Calculated properties

At the DFT-r2SCAN level, the (110) Ti₁₃Pt₁₉N₆ surface [Pm3̄m, No. 221] shows a WF of 4.46 eV.
At the a search for surface states (r2SCAN) level, ZnInGaP₄H₄ [P4̄2₁m, No. 113] shows a calculated extent of unoccupied surface states into the band gap of 0.00 eV, a calculated band gap narrowing due to occupied surface states of 0.00 eV and a calculated energy range of the band gap covered by surface states of 0.00 eV.
According to DFT-r2SCAN, the (001) V₅B₂HS surface [I4/mcm, No. 140] (same orientation, cut at a different position) has a surface energy of 2.04 J/m².
At the r2SCANh level, Sr23ThHfTe7O48 [P-1] shows a net magnetic moment μ of 0.00 μB/atom.
At the r2SCAN+rVV10 level, Cs₂AuN₃ [P4/mbm, No. 127] shows an enthalpy of formation of -0.27 eV per atom.
According to DFT-r2SCAN, Zr5As4 [P63/mcm] has a net magnetic moment μ of 0.00 μB/atom.
At the DFT-r2SCAN level, Hf2SbAs [P63/mmc] shows a net magnetic moment μ of 0.00 μB/atom.
According to DFT-r2SCAN, BaSiSe3 [Pnma] has a ρ_calc of 4.74 g/cm³, a signed distance to the hull of all other phases (positive above) of 49 meV atom⁻¹ and a cohesive energy of 4.16 eV per atom.